With r²SCAN, we obtain for Mg solute in Ni<sub>3</sub>Si (No. 221) (rich limits set by the pure elements or spontaneous vacancies, ignoring other compounds) (remark: this method missed its lab check; this route is in doubt) an equilibrium activation energy of diffusion by Ni vacancies, from its most stable site (Ni-rich) of 3.54 eV and an equilibrium activation energy of diffusion by Ni vacancies, from its most stable site (Si-rich) of 1.99 eV.

Calculations on Rh solute in Al<sub>3</sub>Ni<sub>2</sub> (No. 164) (rich limits set by the pure elements or spontaneous vacancies, ignoring other compounds) with PBEsol on r2SCAN geometries (remark: the same calculation in r2SCAN missed its lab check) yield an equilibrium activation energy of diffusion by Ni vacancies, from its most stable site (Ni-rich) of 4.67 eV and an equilibrium activation energy of diffusion by Ni vacancies, from its most stable site (Al-rich) of 3.12 eV.

Calculations on Zn solute in Ni<sub>2</sub>Si (No. 62) (rich limits set by the pure elements or spontaneous vacancies, ignoring other compounds) with optB86b-vdW on r2SCAN geometries (remark: the same calculation in r2SCAN missed its lab check) yield an equilibrium activation energy of diffusion by Ni vacancies, from its most stable site (Ni-rich) of 4.26 eV and an equilibrium activation energy of diffusion by Ni vacancies, from its most stable site (Si-rich) of 1.34 eV.

With r²SCAN, we obtain for Sc solute in AlNi (No. 221) (rich limits set by the pure elements or spontaneous vacancies, ignoring other compounds) (remark: this method missed its lab check; this route is in doubt) an equilibrium activation energy of diffusion by Ni vacancies, from its most stable site (Ni-rich) of 6.65 eV, an equilibrium activation energy of diffusion by Al vacancies, from its most stable site (Ni-rich) of 2.84 eV, an equilibrium activation energy of diffusion by Ni vacancies, from its most stable site (Al-rich) of 3.48 eV and an equilibrium activation energy of diffusion by Al vacancies, from its most stable site (Al-rich) of 3.89 eV.